First-principles data

Q: What does r²SCAN+rVV10 give for a near-interface C dangling bond with three Si back-bonds at SiO2 on both polar faces of 4H-SiC, in model 4 (0.8 Å into the 4H-SiC from interface 2, the C face, (000-1), of 4H-SiC against SiO2, total charge 0, reaction: C• + H2 → C-H + H) (remark: one path at one site in one model; the reactants have a lower arrangement; the same calculation in HSE06 missed its lab check)?
A: The energy of the initial state relative to the neutral dangling bond alone and H2 in the gas is 0.78 eV.

Q: What does r²SCAN+rVV10 give for a Si dangling bond (backed by three O) near the interface of nitrided SiO2 on Si(001) (5.8 Å into the amorphous SiO2 from interface 1, total charge 0, reaction: Si• + H2 → Si-H + H) (remark: one path at one site in one model; the same calculation in HSE06 missed its lab check)?
A: The energy of the initial state relative to the neutral dangling bond alone and H2 in the gas is 0.42 eV, the energy of the transition state relative to the neutral dangling bond alone and H2 in the gas is 0.81 eV, the energy of the final state relative to the neutral dangling bond alone and H2 in the gas is 0.61 eV and the reaction energy from separated reactants to separated products is 0.54 eV.

Q: What does LC-ωPBE give for an Ga3≡N• dangling bond near the Si3N4/polar GaN interfaces (0.8 Å into the GaN from interface 2, the N face, (000-1), of GaN against Si3N4, total charge 0, reaction: N• + H2 → N-H + H) (remark: one path at one site in one model; the released atom ends up bonded, not free; the reactants have a lower arrangement; not checked against measurements)?
A: The energy of the initial state relative to the neutral dangling bond alone and H2 in the gas is 0.29 eV.

Task: estimate the DFT-HSE06 result for a Si dangling bond (backed by two Si and one Ge) near the interface of nitrided SiO2 on Si0.75Ge0.25(110) strained to Si (0.9 Å into the Si0.75Ge0.25 from interface 2, total charge 0, reaction: Si• + H2 → Si-H + H) (remark: one path at one site in one model; the released atom ends up bonded, not free; this method missed its lab check).
Answer: energy of the initial state relative to the neutral dangling bond alone and H2 in the gas 0.01 eV, energy of the transition state relative to the neutral dangling bond alone and H2 in the gas 1.00 eV, energy of the final state relative to the neutral dangling bond alone and H2 in the gas 0.31 eV and reaction energy from separated reactants to separated products 1.10 eV